Calculated properties

r2SCAN+rVV10 run on amorphous SiO2 of low density, one HCl molecule (remark: not checked against measurements; the glass is a bond-switching model; in some cells the top is approximate, as no saddle converged) finished: barrier to permeation (highest point of the easiest path through the glass, relative to the free gas, median over 5 cells) = -0.09 eV, barrier to permeation with zero-point energy (highest point of the easiest path through the glass, relative to the free gas, median over 5 cells) = -0.03 eV, barrier to diffusion (highest point of the easiest path through the glass, relative to the lowest site, median over 5 cells) = 0.33 eV, barrier to diffusion with zero-point energy (highest point of the easiest path through the glass, relative to the lowest site, median over 5 cells) = 0.35 eV
r2SCAN on r2SCAN+rVV10 geometries run on porous OSG (SiCOH) with CH3/Si = 2/3 (Si₂₇C₁₈O₄₅H₅₄ cell), one Xe atom (remark: not checked against measurements; the glass is a bond-switching model; in some cells the gas only turns or shifts at the saddle, or one of the path's saddles is unconfirmed, so the barrier may be too low, or the top is approximate, as no saddle converged) finished: barrier to permeation (highest point of the easiest path through the glass, relative to the free gas, median over 5 cells) = 0.10 eV, barrier to diffusion (highest point of the easiest path through the glass, relative to the lowest site, median over 5 cells) = 0.20 eV